Calculated properties

Calculations on a sheet of niobium selenide Nb2Se3 (P3m1, No. 156) (1 ML) with r2SCAN+D3(BJ) yield a N(E) within ~0.2 eV of E_F of 0.452 states/eV per atom. With hybrid DFT (HSE06), we obtain for a neutral Au monovacancy (V_Au) in intermetallic PdAuBi6 (R-3, No. 148) (32-site supercell) a N(E) within ~0.4 eV of E_F of 0.442 states/eV per atom. With AM05, we obtain for a (11-20)-oriented surface of Hg3ZnSe2Te2 (R3m, No. 160) (4.4-Å-thick slab) (remark: doubtful: it includes the strain energy of another functional's geometry) a surface energy γ of 0.14 J m-2. Calculations on Nb substituting for Ta in Hf2TaMoSi2 (Pmc21) (1 in 4) with DFT (r2SCAN) yield a N(E) within ~0.4 eV of E_F of 0.274 states/eV per atom.